Cu2SnBr6 (R-3), sheet, 3 layers
functional: r2SCAN+D3(BJ)
cleavage energy: 0.3 J/m²